Computed values

(110) face of bare tungsten, ordered monolayer of the amine C4H11N (R-NH2 → RNH2*, R = butyl), molecular coverage 3.54 nm⁻², 1 per periodic cell | rev-vdW-DF2 (remark: this kind of calculation missed its lab check; such changes were mostly too negative) | change in work function on coating: -2.56 eV
bare monoclinic HfO$_2$(001) substrate, ordered monolayer of the sulfonic acid C12H26O3S (R-SO3H → RSO3* + H*, R = dodecyl, H* on a surface anion), molecular coverage 2.53 nm⁻², 2 per periodic cell | rev-vdW-DF2 (remark: this kind of calculation missed its lab check; such changes were mostly too negative; includes a rearrangement of the surface) | change in work function on coating (the step in the vacuum level, with no band bending): -1.35 eV
bare Ru(0001), ordered monolayer of the phosphonic acid C12H27O3P (R-PO(OH)2 → RPO3* + H2, R = dodecyl), 3.17 molecules per nm², 1 per cell | optB88-vdW on rev-vdW-DF2 geometries (remark: this kind of calculation missed its lab check; such changes were mostly too negative; noisy by about 0.05 eV) | change in work function on coating: -0.92 eV
bare TiN(100), ordered monolayer of the phosphonic acid C8H19O3P (R-PO(OH)2 → RPO3* + H2, R = octyl), 3.74 molecules per nm², 1 per cell | r²SCAN+rVV10 on rev-vdW-DF2 geometries (remark: this kind of calculation missed its lab check; such changes were mostly too negative) | change in work function on coating: 0.87 eV
bare Mo(110), ordered monolayer of the alkyne C8H6 (R-C≡CH → RCC* + ½ H2, R = phenyl), 4.09 molecules per nm², 2 per cell | BEEF-vdW on rev-vdW-DF2 geometries (remark: this kind of calculation missed its lab check; such changes were mostly too negative) | change in work function on coating: -0.62 eV
bare monoclinic ZrO$_2$($\bar{1}$11) substrate, ordered monolayer of the sulfonic acid C12H26O3S (R-SO3H → RSO3* + H*, R = dodecyl, H* on a surface anion), molecular coverage 4.51 nm⁻², 2 per periodic cell | r²SCAN+rVV10 on rev-vdW-DF2 geometries (remark: this kind of calculation missed its lab check; such changes were mostly too negative) | change in work function on coating (the step in the vacuum level, with no band bending): -0.35 eV
bare Cu2O(111), ordered monolayer of the carboxylic acid C19H38O2 (R-COOH → RCOO* + H*, R = octadecyl, H* on a surface anion), 3.23 molecules per nm², 1 per cell | r²SCAN+rVV10 on rev-vdW-DF2 geometries (remark: this kind of calculation missed its lab check; such changes were mostly too negative; a non-stoichiometric surface may be more stable; protons moved, so the layer isn't quite the equation's product; includes a rearrangement of the surface) | change in work function on coating (the step in the vacuum level, with no band bending): -1.43 eV
bare Cu(111), ordered monolayer of the phosphonic acid C18H39O3P (R-PO(OH)2 → RPO3H* + ½ H2, R = octadecyl), 5.21 molecules per nm², 2 per cell | r²SCAN+rVV10 on rev-vdW-DF2 geometries (remark: this kind of calculation missed its lab check; such changes were mostly too negative) | change in work function on coating: -1.10 eV
bare monoclinic WO$_3$(001) substrate, ordered monolayer of the thiol C18H38S (R-SH → RS* + H*, R = octadecyl, H* on a surface anion), molecular coverage 1.84 nm⁻², 1 per periodic cell | optB88-vdW on rev-vdW-DF2 geometries (remark: this kind of calculation missed its lab check; such changes were mostly too negative; protons moved, so the layer isn't quite the equation's product) | change in work function on coating (the step in the vacuum level, with no band bending): -1.20 eV
(111) face of bare silver, ordered monolayer of the thiol C10H5F17S (R-SH → RS* + ½ H2, R = 1H,1H,2H,2H-perfluorodecyl), molecular coverage 2.32 nm⁻², 1 per periodic cell | optB88-vdW on rev-vdW-DF2 geometries (remark: this kind of calculation missed its lab check; without the metal adatoms that real thiolates bind; such changes were mostly too negative; noisy by about 0.05 eV) | change in work function on coating: 0.30 eV
α-cristobalite SiO2(101) with 4.9 single silanols per nm², ordered monolayer of the aminosilane C15H35NOSi (O-H* + R-SiMe2(NMe2) → O-SiMe2R* + HNMe2, R = 11-hydroxyundecyl), 2.45 molecules per nm², 2 per cell | rev-vdW-DF2 (remark: this kind of calculation missed its lab check; such changes were mostly too negative) | change in work function on coating (the step in the vacuum level, with no band bending): -0.53 eV
adsorbate-free anatase TiO$_2$(101), ordered monolayer of the amine C10H6F17N (R-NH2 → RNH2*, R = 1H,1H,2H,2H-perfluorodecyl), molecular coverage 3.45 nm⁻², 2 per periodic cell | rev-vdW-DF2 (remark: this kind of calculation missed its lab check; such changes were mostly too negative) | change in work function on coating (the step in the vacuum level, with no band bending): -0.98 eV
bare Co(0001), ordered monolayer of the alkyne C10H18 (R-C≡CH → RCC* + ½ H2, R = octyl), 5.44 molecules per nm², 2 per cell | BEEF-vdW on rev-vdW-DF2 geometries (remark: this kind of calculation missed its lab check; such changes were mostly too negative) | change in work function on coating: -1.24 eV
bare Pt(111), ordered monolayer of the thiol C8H18S (R-SH → RS* + ½ H2, R = octyl), 5 molecules per nm², 1 per cell | rev-vdW-DF2 (remark: this kind of calculation missed its lab check; such changes were mostly too negative) | change in work function on coating: -2.37 eV
alpha-phase Al$_2$O$_3$ with a clean exposed (0001) plane, ordered monolayer of the thiol C6HF5S (R-SH → RS* + H*, R = pentafluorophenyl, H* on a surface anion), molecular coverage 2.04 nm⁻², 2 per periodic cell | BEEF-vdW on rev-vdW-DF2 geometries (remark: this kind of calculation missed its lab check; such changes were mostly too negative; a surface atom has sunk, which raises the work function, and another form may be as low) | change in work function on coating (the step in the vacuum level, with no band bending): 1.05 eV